PBE+D3(BJ) predicts that ordered In₀.₅Ga₀.₅S₀.₂₅Se₀.₇₅ [Cm] has a reciprocal of the direction-averaged inverse hole effective mass of 0.180 m₀.
DFT-PBEsol predicts that a (112̄0)-oriented surface of LaTiAl₄ intermetallic [P6/mmm] (thickness t = 8.9 Å) has a surface energy γ of 1.2 J m-2.
rev-vdW-DF2 predicts that neutral Vac_Mo (next to 5 Se and 1 Te) in ordered W₀.₅Mo₀.₅Se₁.₇₅Te₀.₂₅ [Pm] (supercell of 24 atoms) has an average outward breathing displacement of the defect's nearest neighbours of -0.070 angstrom and a displacement d_max of the most displaced host atom of 0.341 angstrom.
RPBE predicts that a (112̄0)-oriented surface of ordered ZnS₀.₅Se₀.₅ [R3m] (thickness t = 5.8 Å) has an electron affinity χ of 3.4 eV.
DFT-PBEsol gives Au_Pt in face-centered cubic platinum (sublattice concentration 1/27) (remark: doubtful) a density of electronic states g(E) within roughly 0.4 eV on either side of the Fermi level of 1.452 states/eV per atom.
MACE-MPA-0 (machine-learned potential) gives the indium aluminum phosphide InAl₂P₃ [P3m1] a mean atomic volume of 23 Å3/atom.
DFT-PBEsol gives a 2D sheet of hafnium tin oxide Hf₂SnO₆ a CBM effective mass of 0.54 m₀.
DFT-r2SCAN predicts that the (10-10) surface of delta′-NbN [P63/mmc] (10.2 Å film) has a surface energy γ of 2.4 J m-2.
DFT (LDA) gives ordered Sc₀.₅Al₀.₅N [Pmmn] a calculated density of 4.338 g/cm³, an average distance from each atom to its closest neighbor of 2.059 angstrom, a length of lattice vector a of 2.980 angstrom, a unit-cell edge length b of 4.321 angstrom, a length of lattice vector c of 5.941 angstrom and an average distance between Al and its 6 nearest neighbours of 2.079 angstrom.
DFT-PBEsol predicts that a (010)-oriented surface of LuYNi₂In intermetallic [Amm2] (thickness t = 5.7 Å) has an average distance from each atom to its closest neighbor of 2.573 angstrom, a separation of the film's two opposite outermost atomic planes of 3.990 angstrom and a minimum distance between any two atoms of 2.423 angstrom.
DFT-PBE gives the (101) surface of Co2B [I4/mcm] (8.1 Å film) a density of electronic states g(E) within roughly 0.2 eV on either side of the Fermi level of 1.179 states/eV per atom, a spin polarization near EF of -58.11 % and a largest on-site spin moment of 1.315 μ_B.
SevenNet-l3i5 (machine-learned potential) gives Ba2Sr3CdO6 [Pmm2] a mean atomic volume of 18 Å3/atom.
DFT (LDA) predicts that a sheet of alpha-MoO3 [Pnma] (1 layer) has an electron affinity χ of 7.1 eV. Measurements on MoO3 (Pnma) find an electron affinity of 6.4 eV.
DFT-PBE gives a film with its surfaces parallel to the (110) planes of CoFe intermetallic (around 8 angstroms thick, outermost iron swapped out for aluminum) a net magnetization of 1.3 μB per atom.
CHGNet 0.3.0 (machine-learned potential) gives a (110)-oriented surface of bcc elemental tantalum (thickness t = 4.7 Å) a surface energy γ of 2.0 J m-2. Experimentally, Ta (Im-3m) has a mean surface energy of 2.5 J/m² (solid at melting point).
PET-OMat-S (machine-learned potential) gives Ti substituting for Lu in LuCoMnSi2 [I-4m2] (1 in 5) a substitution energy E_sub of 1.2 eV.
SevenNet-0 (machine-learned potential) predicts that a (112̄0)-oriented surface of wurtzite aluminum monophosphide (thickness t = 7.7 Å) has a surface energy γ of 0.8 J m-2.
HSEsol gives the (100) surface of ZrO2 [P42/nmc] (5.4 Å film) a theoretical Eg (direct) of 4.054 eV. When ZrO2 (tetragonal, P42/nmc) is measured, the smallest direct gap is 5.87 eV (film, nanostructure, 5 nm layers in Al2O3 nanolaminate, Al2O3 absorption subtracted, optical transmission and reflection).
DFT-PBEsol gives a (110)-oriented surface of ordered PbSe₀.₂Te₀.₈ [I4/mmm] (thickness t = 12.8 Å) a valence band maximum below the vacuum level of 4.6 eV.
PET-OMat-S (machine-learned potential) predicts that MgZn4SSe4 [R3m] has a compression modulus of 55 GPa.
optB88-vdW predicts that neutral Vac_Si (5-fold site) in lanthanum iridium silicide LaIrSi₃ [I4mm] (supercell of 45 atoms) has a density of electronic states g(E) within roughly 0.4 eV on either side of the Fermi level of 0.331 states/eV per atom.
optB88-vdW predicts that neutral Vac_Cu (site 1 of 2) in ordered CuGa₀.₅Al₀.₅S₂ [I4̄] ((001)-oriented, in-plane biaxial strain of +2.25%, supercell size 32 atoms) (remark: doubtful: the moment doesn't fit the electron count, so bands are partly filled on this k-mesh) has a cell spin magnetic moment of 0.757 μ_B and a largest on-site spin moment of 0.064 μ_B.
PET-OMAD-S+D3(BJ) (machine-learned potential) gives ordered Mg₀.₂₅Cd₀.₅Zn₀.₂₅S [Cm] a shear modulus (VRH average) of 18.63 GPa and a VRH Young's modulus of 51.09 GPa.
rVV10 gives neutral Vac_Sb in half-Heusler YPdSb [F4̄3m] (24 atoms per supercell, pure elements as reference) (remark: doubtful: it includes the strain energy of another functional's geometry) a defect formation enthalpy ΔHf of 3.7 eV.